Simulation summary

Within MS-PBEl, Hf2CoAl4 [Cm] is found to have a density of states within about 0.2 eV of the Fermi energy of 0.628 states/eV per atom.
Mn2TiS4 [Cm] (biaxial ε_∥ = +0.8%, (001) plane) was studied in WC, where its density of states within about 0.2 eV of the Fermi energy equals 0.608 states/eV per atom, its spin polarisation of the electronic states near the Fermi level equals 1.26 % and its largest on-site spin moment equals 4.232 μB.
Within vdW-DF2, HgBi2 [P-3m1] is found to have a density of states within about 0.2 eV of the Fermi energy of 0.245 states/eV per atom and a mean magnitude of the group velocity on the Fermi surface of 5.878 10⁵ m/s.
Within LAK, CrNbF6 [P4/mmm] (spins ferromagnetic) is found to have a density of states within about 0.2 eV of the Fermi energy of 0.330 states/eV per atom, a spin polarisation of the electronic states near the Fermi level of -36.55 % and a largest on-site spin moment of 3.081 μB.
Within v2-sregTM, AgSn4 [Ccce] (remark: doubtful) is found to have a density of states within about 0.2 eV of the Fermi energy of 0.469 states/eV per atom.
Cr3Al2B2 [Cmmm] (biaxial ε_∥ = +1%, (001) plane) was studied in GGA-PBEsol (remark: not the ground state), where its density of states within about 0.2 eV of the Fermi energy equals 0.662 states/eV per atom, its spin polarisation of the electronic states near the Fermi level equals -13.25 %, its largest on-site spin moment equals 2.094 μB, its strain energy per atom equals 2.547 meV/atom and its average in-plane stress (tensile positive) equals 3.904 GPa.
MoAg [Pmma] was studied in GGA-PBEsol, where its density of states within about 0.2 eV of the Fermi energy equals 0.819 states/eV per atom and its mean magnitude of the group velocity on the Fermi surface equals 3.854 10⁵ m/s.
Ti3TaIn2C2 [P3m1] was studied in r²SCAN, where its density of states within about 0.2 eV of the Fermi energy equals 0.353 states/eV per atom, its isotropic shear modulus μ (Hill approximation) equals 107.5 GPa, its E_VRH equals 260.5 GPa, its C11 equals 308.0 GPa, its C12 equals 71.95 GPa and its C13 equals 82.70 GPa.
Within vdW-DF-C09, PtCuF6 [R-3] (external pressure of 4 GPa) (remark: doubtful: the cells may be in different spin or electronic states, so their differences needn't come from the stated change) is found to have a density of states within about 0.2 eV of the Fermi energy of 0.649 states/eV per atom.
Within r²SCAN, Pt2Cu3 [I4/mmm] (same cell size and shape as Au2Cu3) is found to have a density of states within about 0.2 eV of the Fermi energy of 0.458 states/eV per atom.
Hf2CoPd3Ge3 [Amm2] (same cell size and shape as Ti2CoPd3Ge3) was studied in r²SCAN, where its density of states within about 0.2 eV of the Fermi energy equals 0.411 states/eV per atom, its spin polarisation of the electronic states near the Fermi level equals 8.63 % and its largest on-site spin moment equals 1.358 μB.
PdCu8 [I4/mmm] (under uniaxial strain of -1.2% in the [001] direction) was studied in MVS (remark: doubtful: the k-mesh, or the interpolation on it, may be too coarse), where its density of states within about 0.2 eV of the Fermi energy equals 0.286 states/eV per atom.
NbPt [P2/m] was studied in r²SCAN, where its density of states within about 0.2 eV of the Fermi energy equals 0.530 states/eV per atom.
Ir3AgCu2 [P3m1] (biaxial ε_∥ = +1%, (10-10) plane) was studied in GGA-PBEsol, where its density of states within about 0.2 eV of the Fermi energy equals 0.830 states/eV per atom, its strain energy per atom equals 3.347 meV/atom and its average in-plane stress (tensile positive) equals 4.054 GPa.
Ir3Pt2Ag [Cm] was studied in r²SCAN, where its density of states within about 0.2 eV of the Fermi energy equals 1.088 states/eV per atom.
Within GGA-PBEsol, RuNb3 [P21/m] (remark: doubtful: it relaxed to a cell whose proportions differ from the given one's by over 8%) is found to have a density of states within about 0.2 eV of the Fermi energy of 0.668 states/eV per atom.
Within HSE, Ag2Al3 [P-3m1] is found to have a density of states within about 0.2 eV of the Fermi energy of 0.266 states/eV per atom.
Within r²SCAN, Sc2InTe [P6_3/mmc] is found to have a density of states within about 0.2 eV of the Fermi energy of 0.604 states/eV per atom, an isotropic shear modulus μ (Hill approximation) of 30.65 GPa, an E_VRH of 78.90 GPa, a C11 of 83.34 GPa, a C12 of 37.93 GPa and a C13 of 56.59 GPa.
Within N12, Zr4Mo3 [I4/mmm] is found to have a density of states within about 0.2 eV of the Fermi energy of 1.390 states/eV per atom.
Y2TiMoCSi2 [Cm] was studied in MN15-L, where its density of states within about 0.2 eV of the Fermi energy equals 0.498 states/eV per atom.
RuMn2Al3 [P4/mmm] was studied in PBEsol+SOC, where its density of states within about 0.2 eV of the Fermi energy equals 0.749 states/eV per atom, its largest on-site spin moment equals 2.059 μB and its magnitude of the largest atomic orbital magnetic moment equals 0.044 μB.
Within rev-vdW-DF2, ZrSe3 [Cmcm] (-1% biaxial strain in the (010) plane) is found to have a density of states within about 0.2 eV of the Fermi energy of 0.161 states/eV per atom, a strain energy per atom of 1.485 meV/atom and an average in-plane stress (tensile positive) of -0.836 GPa.
Within r²SCAN, Ti2MoGe6 [C222] (+1% biaxial strain in the (001) plane) is found to have a density of states within about 0.2 eV of the Fermi energy of 0.311 states/eV per atom, a strain energy per atom of 2.970 meV/atom and an average in-plane stress (tensile positive) of 2.966 GPa.
Ba2AgAu4Sb3 [P-4m2] (under uniaxial strain of +2.25% in the [110] direction, other dimensions fixed) was studied in GGA-PBEsol, where its density of states within about 0.2 eV of the Fermi energy equals 0.280 states/eV per atom, its strain energy per atom equals 2.910 meV/atom and its uniaxial stress σ (positive in tension) equals 1.783 GPa.